First-principles data

(100) La₃Cu₂Sn₂ surface (Immm), film thickness 4.4 Å
functional: r²SCAN
DOS near EF (about ±0.2 eV): 0.616 states/eV per atom
spin polarization near the Fermi level: 45.13 %
largest on-site spin moment: 0.076 Bohr magnetons

CuMn2Se4 (Fd-3m), neutral Se-on-Cu antisite, 28-atom cell
functional: GGA-PBEsol
DOS near EF (about ±0.4 eV): 0.633 states/eV per atom
spin polarization near the Fermi level: -39.75 %
net spin magnetisation per cell: 19.65 Bohr magnetons
largest on-site spin moment: 2.572 Bohr magnetons

MgCd3Po4 (I-42m), Ag substituting for Mg, 1 in 4
functional: GGA-PBEsol
remark: doubtful: it includes the strain energy of another functional's geometry
substitution energy E_sub: 2.15 eV

Co₇Ge₃Si (P3m1), substitutional Ni on the Co site (Ni_Co) (next to 6 Co, 2 Ge and 3 Si), substituted fraction x = 1/21
functional: r2SCAN+rVV10
largest on-site spin moment: 1.814 Bohr magnetons

Sc4Al3N7 (R3m), C substituting for N (site 2 of 7), 4.76% C
functional: r²SCAN
a: 3.058 Å
lattice constant c: 52.38 Å
mean distance between the dopant and its 6 nearest neighbours: 2.226 Å
per-atom volume change ΔV/V0: 0.590 %

(101) TlSe-type thallium indium ditelluride surface, film thickness 8.1 Å
functional: PET-OMat-S (machine-learned potential)
surface formation energy: 0.28 J m⁻²

Ba₂AgGa₄Ge₃ (P4̄m2), neutral interstitial Ga (Gaᵢ), relative to the pure elements, supercell of 30 atoms
functional: HSE
remark: doubtful: it includes the strain energy of another functional's geometry
energy of formation: 1.40 eV

W₂TiMoSe₈ (Pmm2)
functional: GFN1-xTB (tight binding)
remark: doubtful: it relaxed to a cell whose proportions differ from the given one's by over 8%
DOS near EF (about ±0.4 eV): 0.430 states/eV per atom